Computed values

Crystal & System & Method & Remark & Energy of the uncleaved crystal above the bulk monoclinic phase (space group P21/c) [meV per cation] \\
\hline
slab model of the orthorhombic Pca21 Hf0.5Zr0.5O2 (011) surface (free-standing, 8 cation layers) & polar axis along c, alternating Hf/Zr layers, 3 OH⁻ added to the positive face and 3 H⁺ to the negative face per 1×2 cell (75 Å²) & LDA on r²SCAN+rVV10 geometries & not checked against measurements & 43.3 \\
t-ZrO2 (001) slab in vacuum (P42/nmc, 6 cation layers) & indexed with a = 3.6 Å, b = 3.6 Å, c = 5.2 Å, 1 × (3 O → 2 N) per face per 26 Å² cell & PBEsol on r²SCAN+rVV10 geometries & not checked against measurements & 78.7 \\
slab model of the orthorhombic Pca21 HfO2 (001) surface (free-standing, 6 cation layers) & c as the polar axis, unpassivated, surface polarity assigned as cleaved & r²SCAN on r²SCAN+rVV10 geometries & not checked against measurements & 61.7 \\